First-principles data

Compound	Symmetry	Case	Method	Result
chalcopyrite BeSnAs2	-	-	r2SCANh	calculated Eg (direct) 1.66 eV; calculated SOC-corrected band gap 1.33 eV; volumetric mass density 5.21 g cm⁻³; energy relative to the most stable decomposition products -75 meV atom⁻¹
GdAgTe2	#113	temperature: 300	Boltzmann equation in r2SCAN+rVV10	r2SCAN Boltzmann-equation mean phonon linewidth relative to frequency at 300 K 4.87 %; r2SCAN BTE coherent share of κ_lat at 300 K 13.46 %